Computed values

crystal, symmetry, case, theory, remark, result
ordered inverse spinel Zn2SnO4, P4122, "K on Zn's site, on the 4c site with 4 O neighbours at a mean 1.99 Å", DD-RSH-CAM, -, "distance from the K atom to its nearest neighbour, O (charge +1) 2.30 Å; displacement of the K atom from the lattice site (charge +1) 0.10 Å; distance from the K atom to its nearest neighbour, O (charge 0) 2.27 Å; displacement of the K atom from the lattice site (charge 0) 0.12 Å; distance from the K atom to its nearest neighbour, O (charge -1) 2.31 Å; displacement of the K atom from the lattice site (charge -1) 0.04 Å"
tetragonal barium metatitanate, -, substitutional K on the Ti site, DD-RSH-CAM, the perfect host is probably unstable at 0 K, "distance from the K atom to its nearest neighbour, O (charge +1) 2.40 Å; displacement of the K atom from the lattice site (charge +1) 0.41 Å; distance from the K atom to its nearest neighbour, O (charge -3) 2.30 Å; displacement of the K atom from the lattice site (charge -3) 0.07 Å"